With r2SCAN, we obtain for the Ni<sub>Rh</sub> defect in a sheet of RhAlCl<sub>6</sub> (1 in 4) a work function Φ of 7.22 eV.
With HSE06, we obtain for the (10-11) surface plane of PtAg<sub>2</sub> (P-3m1) (11.4 Å film) a work function Φ of 4.46 eV.